Calculated properties

RbGdTe₄ (P4/nbm, no. 125), (100) surface plane, d_slab = 10.1 Å by GGA-PBEsol → electron affinity (EA) 3.9 eV
EuAgSeF (P4/nmm, no. 129), (101) surface plane, d_slab = 11.1 Å by HISS (remark: doubtful) → electron affinity (EA) 3.6 eV